Computed values

## S3 Se3 Ti1 W2 (space group P3m1, #156)
SevenNet-0 (machine-learned potential) results
remark: doubtful: it includes the strain energy of another functional's geometry
E$_{form}$: -0.9 eV atom⁻¹

## B5 Ga1 N5 P1 (space group P3m1, #156)
LDA results
remark: doubtful: it includes the strain energy of another functional's geometry
E$_{form}$: -0.6 eV atom⁻¹

## Nb1 Ni1 Si4 V2 (space group Pmm2, #25)
r²SCAN results
remark: doubtful: it includes the strain energy of another functional's geometry
E$_{form}$: -0.3 eV atom⁻¹

## La1 Li6 Sb4 Y1 (space group P2/m, #10)
SevenNet-0+D3(BJ) (machine-learned potential) results
E$_{form}$: -0.9 eV atom⁻¹

## Ga1 In5 Sb6 (space group P$\bar{4}$m2, #115)
PBEsol results
E$_{form}$: -0.1 eV atom⁻¹

## Co1 Cu1 (space group P6$_3$/mmc, #194)
SevenNet-0 (machine-learned potential) results
E$_{form}$: 0.1 eV atom⁻¹

## Tl2Ga2S3Se (space group P3m1)
PBE+D3(BJ) results
E$_{form}$: -0.4 eV atom⁻¹

## Cd1 Hg1 S1 Se1 (space group Pmm2, #25)
LDA results
E$_{form}$: -0.4 eV atom⁻¹

## Pb2ZrTiO6 (space group Pmm2)
PBE results
E$_{form}$: -2.4 eV atom⁻¹

## Al1 Cu2 In1 O4 (space group P2/m, #10)
PBE results
E$_{form}$: -1.5 eV atom⁻¹

## PbZnSe2 (space group P3m1)
rSCAN results
remark: doubtful: it includes the strain energy of another functional's geometry
E$_{form}$: -0.6 eV atom⁻¹

## In1 Nd1 O1 S1 (space group P4/nmm, #129)
PBEsol results
E$_{form}$: -1.9 eV atom⁻¹